Simulation summary

formula	space group	system	method	remark	result
CuHg2GaS4	I-4	V_Hg, site 2c at 0 0.5 0.25, in the growth that favours it most	r2SCAN with HSE06 band edges	-	formation energy with the Fermi level at midgap 1.09 eV
Mg2CoIr5B2	P4/mbm	dilute Si dopant	r2SCAN	it replaces Co; with a chemical potential of -0.34 eV for the replaced atom	enthalpy of solution from the pure element -2.68 eV
Al1.5Sc0.5O3	R-3c	random alloy	r2SCAN	-	alloy mixing energy E_mix 63.6 meV atom⁻¹; solid-solution interaction parameter W 0.848 eV per shared site; D_calc 3.97 g/cm^3; excess volume over the linear Vegard interpolation between end members 0.5 %
Al2O3	-	neutral O vacancy (on the site with bonds of Al 1.75, Al 1.75, Al 1.87 Å), θ-phase, charge 0	r2SCAN	this method missed its lab check	energy of formation taking half the total energy of an isolated O2 molecule as the reference 6.78 eV
samarium oxide fluoride	R-3m	S_F	r2SCAN with HSE06 band edges	further charges may be stable; 4f levels left out	transition level ε(+3/+1) measured from the VBM 1.49 eV; transition level ε(+3/+1) measured down from the CBM 4.75 eV; transition level ε(+1/-1) measured from the VBM 2.33 eV; transition level ε(+1/-1) measured down from the CBM 3.91 eV
ZnSnSbAs	Cc	C_As, in the growth that favours it most	r2SCAN+rVV10 with HSE06 band edges	-	formation energy with the Fermi level at midgap 2.27 eV
Ag2SnSe3	Imm2	Cr on Sn's site	r2SCAN+rVV10 with HSE06 band edges	-	unpaired electron number in the q = 0 state 2
monoclinic ZrO2	P21/c	Al on Zr's site next to N on O's site	r2SCAN	-	metastable transition level ε(+2/+1) measured from the VBM 1.81 eV; metastable transition level ε(-1/-2) measured from the VBM 1.56 eV
Ca3Pt	Cmcm	-	r2SCAN+rVV10	-	E_f -0.60 eV/atom
Sr3Cu2O5	Immm	(0 0 1) slab, outermost layer O, subsurface Sr, from the bulk band edges	HSE06	-	E_vac − E_VBM 3.99 eV
Hg2GeSiAs4	I-4	V_As	r2SCAN+rVV10 with HSE06 band edges	further charges may be stable	transition level ε(0/-1) measured from the VBM 0.07 eV; transition level ε(0/-1) measured down from the CBM 0.02 eV
BaMgAsF	P4/nmm	Cr_Mg	HSE06	-	transition level ε(+2/+1) measured from the VBM 0.06 eV; transition level ε(+2/+1) measured down from the CBM 2.14 eV; transition level ε(+1/0) measured from the VBM 0.55 eV; transition level ε(+1/0) measured down from the CBM 1.65 eV; transition level ε(0/-1) measured from the VBM 1.28 eV; transition level ε(0/-1) measured down from the CBM 0.92 eV